Simulation summary

Ti2PtNiSi4 (Pm), +0.5% biaxial strain in the (010) plane / WC / mean density of states in a window of roughly ±0.2 eV centred on EF 0.605 states/eV per atom
SnGeSe4 (P-3m1) / rVV10 (remark: doubtful) / mean density of states in a window of roughly ±0.2 eV centred on EF 0.259 states/eV per atom